According to PBEsol ΔSCF on r²SCAN+rVV10 geometries, an N atom (in C12H33HfN4; bonded to H, 2 C and Hf) of reacted Hf(NEtMe)4 (turned into C12H33HfN4 (with H from the slab, on O)) on Si(100)-(2×1), with one OH and one H on each dimer, and every OH on the same side of the row (coverage 0.42 per nm²) (remark: not checked against measurements; other products may be lower) has a ΔBE(N 1s) relative to N bonded to 2 C and 1 Hf in Hf(NEtMe)4(g) of 1.47 eV.